According to r2SCAN ΔSCF, an O atom (neighbours Ga at 1.84 Å (which has 4 O), In at 2.07 Å (5 O), In at 2.17 Å (5 O)) in amorphous InGaZnO4 quenched at 270 K/ps (defect-free, melt-quenched sample 1) (remark: not checked against measurements; a learned potential made the glass) has an oxygen 1s core-level binding energy minus its mean value in the film without defects of -0.09 eV.